Within HSE06@PBE, a two-dimensional crystal of Bi6SeS2Te6 is found to have a conduction band minimum below the vacuum level of 4.27 eV. Within DFT-PBE, the (10-10) face of HgSe (P3221) (film thickness 8.7 Å) is found to have a conduction band minimum below the vacuum level of 4.45 eV. The (100) face of SiO2 (P21) (film thickness 13.0 Å) was studied in PBE0@PBE, where its conduction band minimum below the vacuum level equals 3.83 eV. In experiments on SiO2 (phase not stated), the electron affinity is 0.9 eV. The (100) surface of IrSbS (Pmn21) (3.8 Å film) was studied in DFT (LDA), where its conduction band minimum below the vacuum level equals 4.68 eV. Within DFT-PBEsol, the (100) face of TiZrSr2O6 (I4/m) (film thickness 5.6 Å) is found to have a conduction band minimum below the vacuum level of 1.81 eV. The (11-20) face of wurtzite AlP (P63mc) (film thickness 11.7 Å) was studied in DFT-PBE, where its conduction band minimum below the vacuum level equals 3.89 eV. A two-dimensional crystal of Tl4O3 (P21/m) (2-layer slab) was studied in DFT (LDA), where its conduction band minimum below the vacuum level equals 3.95 eV. Within vdW-DF-C09, the (11-20) face of TiSiC2 (P3m1) (film thickness 6.4 Å) is found to have a conduction band minimum below the vacuum level of 3.33 eV.